Simulation summary

Compound; Symmetry; System; Theory; Remark; Result; experiment
Al3GaIn2N6; P3m1; neutral gallium-on-indium antisite defect (site 1 of 2), 36 atoms per supercell, pure elements as reference; r²SCAN; doubtful: it includes the strain energy of another functional's geometry; defect formation energy -1.39 eV; -
Mo2Ta2W; Fmmm; (0 1 0) surface, thickness t = 9.1 Å; PBE; -; work function φ 4.86 eV; -
zincblende GaN; F-43m; (1 1 0) surface, thickness t = 8.0 Å; r²SCAN; -; electron affinity 4.22 eV; GaN (P63mc): electron affinity 4.07 eV
rocksalt PbTe; Fm-3m; (0 0 1) surface, thickness t = 9.7 Å; LAK; -; E_vac − E_VBM 4.50 eV; PbTe (Fm-3m): ionisation energy 4.9 eV (photoemission threshold)
Co2FeNi2W3; Cmm2; -; MACE-MPA-0 (machine-learned potential); -; incompressibility 249 GPa; -
PbS2Sn; R-3m; (10-10) surface, thickness t = 5.9 Å; PBEsol; -; E_vac − E_VBM 4.50 eV; -
Br2GaNiS2; Pmm2; neutral vacant nickel site, supercell size: 24 atoms; rVV10; -; "N(E) within ~0.4 eV of E_F 0.554 states/eV per atom; total magnetization of the cell 0.004 μB; largest on-site spin moment 0.001 μB"; -
Al5As6Ga; C2/m; -; PBE; -; theoretical VBM–CBM gap 0.00 eV; -
GeO4Sn; I-4m2; (1 0 0) surface, thickness t = 7.8 Å; PBEsol; -; electron affinity 5.09 eV; -
LiNaO6Ta2; R32; -; SevenNet-0 (machine-learned potential); -; LiTaO3–NaTaO3 mixing energy (R-3c endmembers as reference) 17.41 meV/atom; -
MnSb; -; (11-20) film, about 8 Å thick, with Ni for the outermost Mn; PBEsol; -; "average nearest-neighbor distance ⟨d_NN⟩ 2.533 angstrom; height difference Δz between the highest and lowest atoms 5.953 angstrom; first-neighbor distance from a substitutional site to the film's host atoms 2.476 angstrom"; -
Ag3Ni; P4/mmm; (1 1 0) surface, thickness t = 4.0 Å; PBEsol; -; specific surface energy 1.34 J/m²; -
PdCo2; P63/mmc; (10-10) surface, 10.9 Å film; PBE; -; "average nearest-neighbor distance ⟨d_NN⟩ 2.430 angstrom; film thickness measured between the outermost atomic centers 9.764 angstrom; smallest interatomic separation 2.364 angstrom"; -
AlAs2B; P-4m2; neutral aluminum-on-boron antisite defect, supercell size: 32 atoms; HSE06+D3(BJ); -; "theoretical largest eigenvalue gap in the neighborhood of the Fermi level 1.329 eV; theoretical energy of the lowest unoccupied state relative to the highest occupied state 1.329 eV"; -
TiNiGa; P-62m; (10-10) surface, 17.4 Å film; r²SCAN; doubtful: it includes the strain energy of another functional's geometry; specific surface energy 2.36 J/m²; -
Bi2GeS8Sb2Sn; R3m; -; rVV10; -; "ρ_calc 5.205 g cm⁻³; average nearest-neighbor distance ⟨d_NN⟩ 2.773 angstrom; lattice parameter along the a axis 4.027 angstrom; lattice parameter c 75.61 angstrom; avg. distance from Sn to its 6 NNs 2.898 angstrom; avg. distance from Ge to its 6 NNs 2.779 angstrom"; -
AlAs3Ga6In5Sb9; Cm; -; PBEsol; -; Ga2Al2AsSb3–Ga2In2AsSb3 mixing energy (R3m endmembers as reference) -1.863 meV/atom; -
O2Si; P1; boron-for-silicon substitution (site 1 of 4), 1 out of 8; PBE; -; "total magnetization of the cell 1 μB; largest on-site spin moment 0.257 μB"; -
B4MoV; Pmmm; neutral vacant vanadium site, supercell size: 24 atoms; PBEsol; -; "average outward relaxation of the first-neighbor shell around the defect -0.041 angstrom; maximum atomic displacement in the host lattice 0.052 angstrom"; -
Al2AsInSb2; Cm; (0 1 0) surface, thickness t = 8.7 Å; PBE+D4; doubtful: it includes the strain energy of another functional's geometry; specific surface energy 0.67 J/m²; -
AlN2Sc; P3m1; (11-20) surface, thickness t = 5.0 Å; vdW-DF-C09; -; electron affinity 2.46 eV; -
pyrite-type PdSe2; -; (0 1 0) surface, thickness t = 6.3 Å; revPBE; doubtful: it includes the strain energy of another functional's geometry; specific surface energy -0.12 J/m²; -
BiSSe2Y; R3m; two-dimensional (2D) nanosheet, 1 monolayer; PBE+D3(BJ); -; "average nearest-neighbor distance ⟨d_NN⟩ 2.786 angstrom; height difference Δz between the highest and lowest atoms 6.610 angstrom; lattice parameter along the a axis 4.076 angstrom"; -
ClILi2; R-3m; neutral iodine-on-chlorine antisite defect, supercell size: 28 atoms; PBE; -; "average outward relaxation of the first-neighbor shell around the defect 0.181 angstrom; maximum atomic displacement in the host lattice 0.189 angstrom"; -